crystal  space group  method  remark  energy of mixing from AlN and AlSb in the P63mc structure [meV/atom]
Al₄Sb₃N  Cm, No. 8  r2SCAN+D3(BJ)+SOC  doubtful: it includes the strain energy of another functional's geometry  422.9